DFT results

Formula & Case & Method & Remark & Log10 of the binding constant at 25 °C \\
\hline
aqueous-phase ligand exchange equilibrium [Ga(H$_{2}$O)$_{6}$]³⁺ + C$_{7}$H$_{6}$N$_{2}$ ⇄ [Ga(C$_{7}$H$_{6}$N$_{2}$)(H$_{2}$O)$_{5}$]³⁺ + H$_{2}$O & ligand, in any protonation state: benzimidazole & r2SCAN-D4/SMD//B3LYP-D4 with no outer waters & the same calculation in ωB97M-V/SMD missed its lab check; the method's mean absolute error on like measurements is 8.8 log units & 4.8 \\
the aqueous equilibrium [Sn(H2O)5]²⁺ + C6H4N3⁻ ⇌ [Sn(C6H5N3)(OH)(H2O)2]⁺ + 2 H2O & ligand, in any protonation state: benzotriazole & PBE0-D3(BJ)/SMD//B3LYP-D4 with 12 explicit outer waters & the same calculation in ωB97M-V/SMD missed its lab check; the method's mean absolute error on like measurements is 2.2 log units & 2.2 \\